First-principles data

| crystal | symmetry | case | functional | lattice thermal conductivity κ_L in the c direction at 300 K from the phonon BTE with the r2SCAN functional [W m-1 K-1] | measured |
|---|---|---|---|---|---|
| AlN | P42/mnm | temperature: 300 | r²SCAN | 320.48 | AlN (wurtzite, P63mc): thermal conductivity = 260 W/(m K) |